compound	symmetry	case	functional	remark	result	measured
β-FeB	Pnma	(001) surface, 8.0 Å film	DFT (LDA)	doubtful: it includes the strain energy of another functional's geometry	surface energy σ 3.51 J m-2	-
hcp cadmium	P63/mmc	(0001) biaxial strain, ε_∥ = +2%	DFT-PBE	-	unit-cell edge length a 3.096 Å; lattice constant c 5.560 Å	unstrained Cd (hcp, P63/mmc): a = 2.979, c = 5.616 Å (polycrystal, 298 K, powder x-ray diffraction)
GaAl2Sb3	P3m1	(11-20) facet, 8.7 Å thin film	WC	-	ionization energy 4.67 eV	-
TaNbTe8	P422	neutral tantalum on the niobium site, simulation box of 40 atoms	DFT (r2SCAN)	-	calculated energy gap between occupied and unoccupied states 0.000 eV	-
tetragonal Ba122	-	(101) facet, 11.3 Å thin film	DFT (r2SCAN)	doubtful	density of states within about 0.2 eV of the Fermi energy 0.965 states/eV per atom	-
manganese(II) oxide	R-3m	neutral missing oxygen atom, biaxial ε_∥ = +4.5% on (0001), 32 atoms/cell	DFT-PBE	-	mean radial shift ⟨Δr⟩ of the defect's first neighbours (negative if inward) -0.026 Å; largest displacement of a host atom 0.034 Å	-
TaNb3Ru4	Cmmm	(010) facet, 18.0 Å thin film	RPBE	-	calculated bandgap 0.00 eV	-
TiPtNi2Si4	Pm	substitutional cobalt impurity at the nickel site (site 1 of 2), 1/8 substitution	PW91	doubtful: it includes the strain energy of another functional's geometry	substitutional energy 0.09 eV	-